First-principles data

Pt2SSe3 (Cm) by revPBE -> calculated energy gap 0.00 eV